Crystal; Symmetry; Case; Functional; Remark; Result
alpha-GaN; -; iridium at the gallium position (Ir_Ga), total magnetic moment 0 μB for q = +2 and 1 μB for q = +1; r²SCAN + one-dimensional multiphonon theory with HSE06 coupling; such values missed their lab check badly, and real capture can be far faster; direct nonradiative multiphonon hole capture cross section at T = 300 K, initial charge state +1 9.1e-18 cm²
InGaZnO4; P2/m; interstitial oxygen (O_i), no cation disorder, net spin moment per supercell 1 μB in charge state +1 and 0 μB in charge state 0; DD-r²SCAN + one-dimensional multiphonon theory with HSE06 coupling; "from an extrapolated curve; other routes probably dominate; such values missed their lab check badly, and real capture can be far faster"; direct nonradiative multiphonon hole capture cross section at T = 300 K, initial charge state 0 3.9e-16 cm²
α-quartz SiO2; P3221; magnesium at the silicon position (Mg_Si), total magnetic moment 0 μB for q = 0 and 1 μB for q = -1; HSE06 + one-dimensional multiphonon theory; "it has rearranged away from the named sites; a lower electronic state was found; one vibration describes it poorly; near or past the s-wave limit, so it only shows fast capture; such values missed their lab check badly, and real capture can be far faster"; "direct nonradiative multiphonon hole capture cross section at T = 300 K, initial charge state -1 1.1e-13 cm²; direct nonradiative multiphonon hole capture cross section at T = 150 K, initial charge state -1 1.6e-13 cm²; direct nonradiative multiphonon hole capture cross section at T = 450 K, initial charge state -1 1.1e-13 cm²; Cp (300 K, direct multiphonon capture, defect charge q = -1 before capture) 6.5e-07 cm³/s; thermal activation energy of σp near 300 K, hole capture by the defect in charge state -1 -0.01 eV"
4H-SiC; -; boron at the silicon position (B_Si), hexagonal Si site, spin moment 1 μB in charge state 0 and 0 μB in charge state -1; HSE06 + one-dimensional multiphonon theory; "the carrier changes its orbital on the way; from an extrapolated curve; near or past the s-wave limit, so it only shows fast capture; such values missed their lab check badly, and real capture can be far faster"; "direct nonradiative multiphonon hole capture cross section at T = 300 K, initial charge state -1 8.4e-13 cm²; direct nonradiative multiphonon hole capture cross section at T = 150 K, initial charge state -1 1.6e-12 cm²; direct nonradiative multiphonon hole capture cross section at T = 450 K, initial charge state -1 6.3e-13 cm²; Cp (300 K, direct multiphonon capture, defect charge q = -1 before capture) 7.7e-06 cm³/s; thermal activation energy of σp near 300 K, hole capture by the defect in charge state -1 -0.02 eV"
Si-I; -; complex formed by a substitutional gold atom and fluorine in an interstitial position (Au_Si–F_i), total magnetic moment 2 μB for q = 0 and 1 μB for q = -1; HISS + one-dimensional multiphonon theory with HSE06 coupling; "it has rearranged away from the named sites; the spin is unsure; one vibration describes it poorly; from an extrapolated curve; such values missed their lab check badly, and real capture can be far faster"; electron trapping cross-section at 300 K, direct multiphonon mechanism, trap charge 0 before capture 9.8e-16 cm²
monoclinic HfO2; P21/c; interstitial O, net spin 1 μB at charge +1 and 0 μB at charge 0; HISS + one-dimensional multiphonon theory with HSE06 coupling; "one vibration describes it poorly; the host also self-traps holes; near or past the s-wave limit, so it only shows fast capture; such values missed their lab check badly, and real capture can be far faster"; direct nonradiative multiphonon hole capture cross section at T = 300 K, initial charge state 0 1.3e-14 cm²
beta-Ga2O3; C2/m; carbon in an interstitial position (C_i), total magnetic moment 1 μB for q = +1 and 0 μB for q = 0, metastable configuration at q = +1; HSE06 + one-dimensional multiphonon theory; "one charge is never the lowest (negative U); other routes probably dominate; such values missed their lab check badly, and real capture can be far faster"; "electron trapping cross-section at 300 K, direct multiphonon mechanism, trap charge +1 before capture 2.2e-16 cm²; electron trapping cross-section at 150 K, direct multiphonon mechanism, trap charge +1 before capture 4.9e-16 cm²; electron trapping cross-section at 450 K, direct multiphonon mechanism, trap charge +1 before capture 1.3e-16 cm²; direct multiphonon rate coefficient for electron capture at T = 300 K into the defect with initial charge q = +1 4.8e-09 cm³/s; local Arrhenius activation energy of the electron-capture cross-section σn at about 300 K, trap charge +1 before capture -0.03 eV"
monoclinic ZrO2; P21/c; S on O's site, on the O site with 3 Zr neighbours at a mean 2.09 Å, net spin 0 μB at charge +4 and 1 μB at charge +3; DD-r²SCAN + one-dimensional multiphonon theory with HSE06 coupling; "it has rearranged away from the named sites; one charge is never the lowest (negative U); a lower electronic state was found; one vibration describes it poorly; the carrier moves to other atoms on the way, and a lower barrier may exist; other routes probably dominate; depends on where the coupling is taken; such values missed their lab check badly, and real capture can be far faster"; electron trapping cross-section at 300 K, direct multiphonon mechanism, trap charge +4 before capture 4.9e-20 cm²
beta-Si3N4; P63/m; As on N's site, on the N site with 3 Si neighbours at a mean 1.74 Å, net spin 0 μB at charge 0 and 1 μB at charge -1; r²SCAN + one-dimensional multiphonon theory with HSE06 coupling; "one charge is never the lowest (negative U); from an extrapolated curve; such values missed their lab check badly, and real capture can be far faster"; electron trapping cross-section at 300 K, direct multiphonon mechanism, trap charge 0 before capture 2.8e-17 cm²